First-principles data

Crystal & Space group & System & Theory & Net magnetic moment [μB per atom] \\
\hline
trigonal As$_2$EuMg$_2$ & P$\bar{3}$m1 & - & PBEsol+D3(BJ)+U & 1.4 \\
MnTiF6 & Fm-3m & +2% uniaxial strain along [111] & DFT-PBEsol & 0.6 \\